DFT results

According to GGA-PBEsol, Ag3Au5Sn (Imm2) has an electronic density of states near the Fermi level (within about 0.4 eV) of 0.287 states/eV per atom and a ΔE_mix vs. I4/mmm Ag₈Sn and I4/mmm Au₈Sn of -45.12 meV atom⁻¹.
According to TPSS, an As substitutional on Sb in Zr₆IrSb₂ (P6̄2m) (25% As-doped) has an electronic density of states near the Fermi level (within about 0.4 eV) of 0.806 states/eV per atom.
According to r²SCAN, an Ag substitutional on Mg in MgZrSb₂ (P3̄m1) (1/9 substitution) has an electronic density of states near the Fermi level (within about 0.4 eV) of 0.296 states/eV per atom.
According to HSE, a Te substitutional on S in Y₅Se₅S₂ (C2/m) (1/6 substitution) has an electronic density of states near the Fermi level (within about 0.4 eV) of 0.146 states/eV per atom.
According to GGA-PBEsol, the (100) surface plane of TiCu₄ (Pnma) (8.9 Å thick) has an electronic density of states near the Fermi level (within about 0.4 eV) of 0.579 states/eV per atom.
According to r²SCAN+rVV10, SnPtS3Te (P3m1) has an electronic density of states near the Fermi level (within about 0.4 eV) of 0.237 states/eV per atom.
At the r²SCAN+rVV10 level, Zr substituting for V in V2Ru3 (I4/mmm) (1 in 10) shows an electronic density of states near the Fermi level (within about 0.4 eV) of 0.785 states/eV per atom.
At the AM05 level, a neutral Cu-site vacancy (next to 8 Al and 3 Ru) in RuCoCu₂Al₆ (P3m1) (40 atoms/cell) shows an electronic density of states near the Fermi level (within about 0.4 eV) of 0.422 states/eV per atom.
At the MS-B86bl level, a neutral Te-site vacancy (next to 1 Pt and 2 V) in a sheet of PtV₂Te₆ (27 atoms/cell) shows an electronic density of states near the Fermi level (within about 0.4 eV) of 0.411 states/eV per atom, a spin polarization near the Fermi level of 48.02 % and a maximum site-projected spin moment of 1.850 Bohr magnetons.
At the GGA-PBEsol level, SrCa₂Nb₃O₉ (P3̄m1) shows an electronic density of states near the Fermi level (within about 0.4 eV) of 0.236 states/eV per atom.
According to optPBE-vdW, Na2ZnCuF6 (Amm2) has an electronic density of states near the Fermi level (within about 0.4 eV) of 0.227 states/eV per atom, a spin polarization near the Fermi level of -93.59 % and a maximum site-projected spin moment of 0.728 Bohr magnetons.
At the AM05 level, Pb substituting for Al in hcp Al (P63/mmc) (1 in 48) shows an electronic density of states near the Fermi level (within about 0.4 eV) of 0.447 states/eV per atom.
At the GGA-PBEsol level, Hf₂Zr₄Si₃ (Amm2) shows an electronic density of states near the Fermi level (within about 0.4 eV) of 0.710 states/eV per atom, a VRH shear modulus G of 80.23 GPa, an aggregate Young's modulus Y (VRH) of 201.8 GPa, a highest phonon frequency at q = 0 for the cell used in the calculation of 413.5 cm⁻¹, a ΔE_mix vs. P6̄2m Hf₂Si and P6̄2m Zr₂Si of -24.29 meV atom⁻¹ and a Voigt-Reuss-Hill Poisson ratio ν_VRH of 0.257.
According to SG4, a neutral Ca vacancy (13-fold site) in SrCa3Zn2 (P4mm) (24-atom cell) has an electronic density of states near the Fermi level (within about 0.4 eV) of 0.899 states/eV per atom.
At the r²SCAN level, TaNi₂Al₃ (P4/mmm) shows an electronic density of states near the Fermi level (within about 0.4 eV) of 0.380 states/eV per atom.
At the GGA-PBEsol level, a Cu substitutional on Ni (site 2 of 2) in trilayer nickelate La438 (1/6 substitution) shows an electronic density of states near the Fermi level (within about 0.4 eV) of 0.262 states/eV per atom, a spin polarization near the Fermi level of -7.95 %, a cell spin magnetic moment of 0.832 Bohr magnetons and a maximum site-projected spin moment of 0.355 Bohr magnetons.
According to r²SCAN+rVV10, a neutral F-site vacancy (site 3 of 3) in Ruddlesden-Popper K₃Cu₂F₇ (24 atoms/cell) has an electronic density of states near the Fermi level (within about 0.4 eV) of 0.158 states/eV per atom, a spin polarization near the Fermi level of -98.92 %, a cell spin magnetic moment of 3 Bohr magnetons and a maximum site-projected spin moment of 0.659 Bohr magnetons.
At the HSE level, a Fe substitutional on Mo (next to 4 Mo, 1 Ta and 3 Ti) in Ti₃TaMo₈ (Immm) (1/24 substitution) shows an electronic density of states near the Fermi level (within about 0.4 eV) of 0.525 states/eV per atom.
At the SG4 level, W substituting for Ti in TiNi2ZnAl4 (C2/m) (1 in 4) shows an electronic density of states near the Fermi level (within about 0.4 eV) of 0.347 states/eV per atom.
According to GGA-PBEsol, I substituting for Se (site 2 of 2) in Y8GaSe4S3 (R-3m) (6.25% I) has an electronic density of states near the Fermi level (within about 0.4 eV) of 0.402 states/eV per atom.
According to HISS, Mn₂FeAl₃ (P4/mmm) has an electronic density of states near the Fermi level (within about 0.4 eV) of 0.317 states/eV per atom, a spin polarization near the Fermi level of -45.88 % and a maximum site-projected spin moment of 3.894 Bohr magnetons.
According to BLYP, Hf5Ti2C7 (P-1) has an electronic density of states near the Fermi level (within about 0.4 eV) of 0.153 states/eV per atom.
According to HSE, Ta₂MnFe₇Cd₂ (Pm) has an electronic density of states near the Fermi level (within about 0.4 eV) of 0.486 states/eV per atom, a spin polarization near the Fermi level of -33.15 % and a maximum site-projected spin moment of 3.316 Bohr magnetons.
At the HSE level, Se substituting for N (next to 4 Nb and 2 Zr) in ZrNbCN (Pmm2) (1 in 8) shows an electronic density of states near the Fermi level (within about 0.4 eV) of 0.215 states/eV per atom.
According to HSE, La₂Zn₃Ag₅ (C2) has an electronic density of states near the Fermi level (within about 0.4 eV) of 0.527 states/eV per atom.
According to r²SCAN, La₃PdCu₃ (C2) has an electronic density of states near the Fermi level (within about 0.4 eV) of 0.790 states/eV per atom.
At the OFR2 level, an Au substitutional on Rh (next to 2 Al and 10 Rh) in Rh₇Al (Fm3̄m) (1/28 substitution) shows an electronic density of states near the Fermi level (within about 0.4 eV) of 1.010 states/eV per atom.
According to GGA-PBEsol, neutral antisite Ti on the Al sublattice (next to 8 Al and 4 Nb) in Ti₃Nb₃Al₁₀ (Cmmm) (32 atoms/cell) has an electronic density of states near the Fermi level (within about 0.4 eV) of 0.594 states/eV per atom.
At the HSE level, a neutral Zn-site vacancy (5-fold site) in Sr₂PtZn₃Ge₄ (P4̄m2) (30 atoms/cell) shows an electronic density of states near the Fermi level (within about 0.4 eV) of 0.323 states/eV per atom.
At the r²SCAN+rVV10 level, neutral antisite vanadium on the Co sublattice (next to 12 Co) in VCo₇ (Fm3̄m) (32 atoms/cell) (remark: doubtful) shows an electronic density of states near the Fermi level (within about 0.4 eV) of 0.830 states/eV per atom, a spin polarization near the Fermi level of -74.73 %, a cell spin magnetic moment of 32.12 Bohr magnetons and a maximum site-projected spin moment of 2.061 Bohr magnetons.
At the GGA-PBEsol level, Heusler VNi₂Ga shows an electronic density of states near the Fermi level (within about 0.4 eV) of 1.044 states/eV per atom.
At the r²SCAN+SOC level, an In substitutional on Ti in ZrGa2-type TiAl₂ (1/12 substitution) shows an electronic density of states near the Fermi level (within about 0.4 eV) of 0.471 states/eV per atom.